First-principles data

Rb2PbSnGeSe4 (Cm) / HSE06 / mean distance from Sn to its 3 nearest neighbours 2.741 Å / mean distance from Ge to its 3 nearest neighbours 2.580 Å
Rb2PbSn2Se4 (No. 12) / HSE06 / mean distance from Sn to its 3 nearest neighbours 2.733 Å
BaSnGe (P2/c) / r²SCAN / mean distance from Sn to its 3 nearest neighbours 2.868 Å